According to HSE06 hybrid DFT, an As atom on the Si site of a Si dangling bond backed by three N, near the interface of Si₃N₄ on the polar faces of Al₀.₂₅Ga₀.₇₅N (Si₃N₄/Al₀.₂₅Ga₀.₇₅N interface #2 (N-polar, (0001̄)), 5.1 Å on the amorphous Si₃N₄ side) (remark: one site in one model; this method missed its lab check) has a 0/-1 CTL relative to the Al₀.₂₅Ga₀.₇₅N VBM of 3.02 eV and a -1/-2 CTL relative to the Al₀.₂₅Ga₀.₇₅N VBM of 3.57 eV.